Simulation summary

## AgVF6 [P42nm, tetragonal]
DFT (r2SCAN) results
magnetic moment per atom: 0.00 μ_B/atom

## Fe2CoMn [P4/mmm, tetragonal], with the lattice vectors of Fe2CoPd
DFT (PBEsol) results
density of states N(E) averaged over approximately EF ± 0.2 eV: 1.156 states/eV per atom
avg. Fermi velocity vF: 2.505 10⁵ m/s
spin polarization around the Fermi energy: 20.27 %
highest spin moment of any atom: 2.703 Bohr magnetons